Task: estimate the DFT-PBEsol result for GaAlBSbP2 (C2).
Answer: longitudinal sound velocity v_l (polycrystalline) 6.039 km s⁻¹, transverse acoustic velocity v_T in polycrystalline form 3.437 km s⁻¹ and Debye temperature derived from elastic moduli 423.7 K

Q: What does PET-MAD-S 1.6 (machine-learned potential) give for Sn₂GeSi₆C (Cm)?
A: The longitudinal sound velocity v_l (polycrystalline) is 6.152 km s⁻¹, the transverse acoustic velocity v_T in polycrystalline form is 3.556 km s⁻¹ and the Debye temperature derived from elastic moduli is 427.3 K.

Q: What does DFT-PBEsol give for Cu2Al2SeSTe2 (C2)?
A: The longitudinal sound velocity v_l (polycrystalline) is 4.598 km s⁻¹, the transverse acoustic velocity v_T in polycrystalline form is 2.379 km s⁻¹ and the Debye temperature derived from elastic moduli is 278.7 K.

Task: estimate the PET-OMat-S (machine-learned potential) result for CdNbCu₄ (F4̄3m).
Answer: longitudinal sound velocity v_l (polycrystalline) 4.594 km s⁻¹, transverse acoustic velocity v_T in polycrystalline form 2.284 km s⁻¹ and Debye temperature derived from elastic moduli 315.6 K

Q: What does DFT (LDA) give for Al₃BP₂As₂ (Pmm2)?
A: The longitudinal sound velocity v_l (polycrystalline) is 6.982 km s⁻¹, the transverse acoustic velocity v_T in polycrystalline form is 3.928 km s⁻¹ and the Debye temperature derived from elastic moduli is 489.3 K.

Task: estimate the SevenNet-l3i5 (machine-learned potential) result for CaMgIn₂ (Fm3̄m).
Answer: longitudinal sound velocity v_l (polycrystalline) 3.129 km s⁻¹, transverse acoustic velocity v_T in polycrystalline form 1.175 km s⁻¹ and Debye temperature derived from elastic moduli 134.6 K

Task: estimate the DFT-PBEsol result for PtCo2Pd (P4mm).
Answer: longitudinal sound velocity v_l (polycrystalline) 5.233 km s⁻¹, transverse acoustic velocity v_T in polycrystalline form 2.736 km s⁻¹ and Debye temperature derived from elastic moduli 390.0 K

Task: estimate the DFT-PBEsol result for Ag₂H₆N₂IBr (Pm).
Answer: longitudinal sound velocity v_l (polycrystalline) 1.980 km s⁻¹, transverse acoustic velocity v_T in polycrystalline form 1.093 km s⁻¹ and Debye temperature derived from elastic moduli 147.6 K